First-principles data

1. RbRhTe2 (R-3m), on the lattice of KRhTe2: DFT-r2SCAN mean nearest-neighbor separation 2.895 Å, avg. NN distance at the Rb site (6 neighbors) 3.509 Å
2. CaCdF4 (No. 141), same cell size and shape as CaZnF4: DFT-r2SCAN mean nearest-neighbor separation 2.310 Å, avg. NN distance at the Cd site (4 neighbors) 2.309 Å
3. Ag2CuSiSSe3 (No. 8), same cell size and shape as Ag2CdSiSSe3: DFT-r2SCAN mean nearest-neighbor separation 2.367 Å, avg. NN distance at the Cu site (4 neighbors) 2.502 Å
4. ordered Ni3Te1.5Se0.5 (No. 146), same cell size and shape as Pd6Te3Se: DFT-r2SCAN mean nearest-neighbor separation 2.504 Å, avg. NN distance at the Ni site (8 neighbors) 2.734 Å
5. InSbV2O8 (No. 3), same cell size and shape as BiSbV2O8: DFT-HSE06 mean nearest-neighbor separation 1.743 Å, avg. NN distance at the In site (4 neighbors) 2.051 Å
6. SrTe (No. 221), same cell size and shape as BaTe: DFT-HSE06 mean nearest-neighbor separation 3.660 Å, avg. NN distance at the Sr site (8 neighbors) 3.660 Å
7. Cu2GeSSe2 (No. 36), +2.4% (010) biaxial strain, out-of-plane dimension fixed: DFT-r2SCAN mean nearest-neighbor separation 2.331 Å, shortest Se nearest-neighbour distance 2.377 Å, longest Se–X distance (X = first-shell neighbor) 2.479 Å
8. KBr2 (No. 12), +4.5% (100) biaxial strain, out-of-plane dimension fixed: DFT-PBEsol mean nearest-neighbor separation 2.953 Å, shortest K nearest-neighbour distance 3.297 Å, longest K–X distance (X = first-shell neighbor) 3.536 Å
9. Pd3In (No. 221), +1.5% (111) biaxial strain, out-of-plane dimension fixed: DFT-r2SCAN mean nearest-neighbor separation 2.842 Å, shortest In nearest-neighbour distance 2.842 Å, longest In–X distance (X = first-shell neighbor) 2.870 Å
10. TiCuGaAl (Pmmm), on the lattice of HfCuGaAl: DFT-r2SCAN mean nearest-neighbor separation 2.781 Å, avg. NN distance at the Ti site (12 neighbors) 2.811 Å
11. Pb2ZnS3 (No. 71), same cell size and shape as Pb2CdS3: DFT-r2SCAN mean nearest-neighbor separation 2.748 Å, avg. NN distance at the Zn site (6 neighbors) 2.734 Å
12. SnGe2S6 (No. 15), same cell size and shape as SnGe2Se6: DFT-r2SCAN mean nearest-neighbor separation 2.262 Å, avg. NN distance at the S site (2 neighbors) 2.313 Å
13. Ba3Mn2O5 (No. 71), same cell size and shape as Ba3Cu2O5: DFT-r2SCAN mean nearest-neighbor separation 2.179 Å, avg. NN distance at the Mn site (4 neighbors) 1.986 Å
14. C2Br4S2 (No. 14), same cell size and shape as C2Cl4S2: rVV10 mean nearest-neighbor separation 1.899 Å, average distance from the Br site to its first coordination shell 1.978 Å
15. RuCu8 (No. 139), same cell size and shape as RuNi8: DFT-r2SCAN mean nearest-neighbor separation 2.456 Å, avg. NN distance at the Cu site (12 neighbors) 2.493 Å
16. La3CuGe3 (Imm2), -3% biaxial strain in the (001) plane, other dimensions held: DFT-r2SCAN mean nearest-neighbor separation 2.710 Å, shortest Ge nearest-neighbour distance 2.351 Å, longest Ge–X distance (X = first-shell neighbor) 2.574 Å
17. CsAuSe3 (No. 15), shear strain of +3.6% between the [001] and [010] directions: DFT-PBEsol mean nearest-neighbor separation 2.637 Å, shortest Cs nearest-neighbour distance 3.496 Å, longest Cs–X distance (X = first-shell neighbor) 3.852 Å
18. PdPtSe2 (No. 47), same cell size and shape as PdPtS2: DFT-r2SCAN mean nearest-neighbor separation 2.325 Å, avg. NN distance at the Se site (4 neighbors) 2.327 Å
19. ordered Cd0.4Zn0.6S0.6Se0.4 (No. 44), +3% (010) biaxial strain, out-of-plane dimension fixed: DFT-r2SCAN mean nearest-neighbor separation 2.471 Å, shortest S nearest-neighbour distance 2.401 Å, longest S–X distance (X = first-shell neighbor) 2.587 Å
20. Bi2ScO4F (No. 12), same cell size and shape as Bi2TlO4F: DFT-r2SCAN mean nearest-neighbor separation 2.284 Å, avg. NN distance at the Sc site (6 neighbors) 2.213 Å
21. CdHg5S4Te2 (No. 156), +3% strain along [11-20], no Poisson relaxation: DFT-r2SCAN mean nearest-neighbor separation 2.642 Å, shortest Hg nearest-neighbour distance 2.569 Å, longest Hg–X distance (X = first-shell neighbor) 2.878 Å
22. rock-salt GaTe (Fm-3m), +2.25% biaxial strain in the (001) plane, other dimensions held: DFT-PBEsol mean nearest-neighbor separation 2.897 Å, shortest Ga nearest-neighbour distance 2.897 Å, longest Ga–X distance (X = first-shell neighbor) 2.962 Å
23. Sb2Se2Te (No. 160), +2.4% strain along [1-100], no Poisson relaxation: r2SCAN+D3(BJ) mean nearest-neighbor separation 2.904 Å, shortest Te nearest-neighbour distance 2.970 Å, longest Te–X distance (X = first-shell neighbor) 2.971 Å
24. HfAgGa (No. 187), same cell size and shape as HfAgSi: DFT-r2SCAN mean nearest-neighbor separation 2.651 Å, avg. NN distance at the Ga site (3 neighbors) 2.500 Å
25. ordered YOCl0.5Br0.5 (No. 99), same cell size and shape as La2O2ClBr: DFT-PBEsol mean nearest-neighbor separation 2.591 Å, avg. NN distance at the Y site (4 neighbors) 2.279 Å
26. rock-salt PbSe (No. 225), shear strain of +6.75% between the [110] and [001] directions: r2SCAN+rVV10 mean nearest-neighbor separation 3.071 Å, shortest Se nearest-neighbour distance 3.071 Å, longest Se–X distance (X = first-shell neighbor) 3.072 Å
27. LaNiIn2Si (Imm2), on the lattice of LaPdIn2Si: DFT-r2SCAN mean nearest-neighbor separation 2.679 Å, avg. NN distance at the Ni site (10 neighbors) 2.955 Å
28. Mg2GaBiO6 (R3), -4.5% biaxial strain in the (10-10) plane, other dimensions held: DFT-r2SCAN mean nearest-neighbor separation 1.935 Å, shortest Mg nearest-neighbour distance 1.937 Å, longest Mg–X distance (X = first-shell neighbor) 2.110 Å
29. ordered InP0.2As0.4Sb0.4 (No. 12), shear strain of +4.5% between the [001] and [010] directions: DFT-r2SCAN mean nearest-neighbor separation 2.804 Å, shortest Sb nearest-neighbour distance 2.932 Å, longest Sb–X distance (X = first-shell neighbor) 3.222 Å
30. zinc-blende CdSe (F-43m), -2.4% uniaxial strain along [111], other dimensions held: DFT-r2SCAN mean nearest-neighbor separation 2.633 Å, shortest Se nearest-neighbour distance 2.633 Å, longest Se–X distance (X = first-shell neighbor) 2.639 Å
31. ordered Ba0.5Sr0.5Pb2Te3 (No. 12), -3.6% strain along [010], no Poisson relaxation: DFT-r2SCAN mean nearest-neighbor separation 3.219 Å, shortest Pb nearest-neighbour distance 3.175 Å, longest Pb–X distance (X = first-shell neighbor) 3.338 Å
32. Pb2GeO4 (P1), on the lattice of SnPb2O4: r2SCAN+rVV10 mean nearest-neighbor separation 1.997 Å, average distance from the Ge site to its first coordination shell 1.919 Å